Calculated properties

At the HSE06-D3(BJ)//r2SCAN+rVV10 level, the reaction Hf(CH3)4* → Hf vacancy + Hf(CH3)4(g) at a top Hf atom (originally bonded to 6 F) on HfF4 (-111) (A = 1.78 nm² per surface cell) (remark: not checked against measurements) shows an energy to desorb the etch product of 1.52 eV.